Computed values

- Ta5MoN6 (P31m), C substituting for N (next to 5 Ta), 1 in 18: PET-OMat-S (machine-learned potential) ΔE_sub 1.61 eV
- LiAlSi2O6 (C222), neutral O vacancy (3-fold site), 40-atom cell, from the pure elements: SevenNet-l3i5 (machine-learned potential) defect formation energy 6.03 eV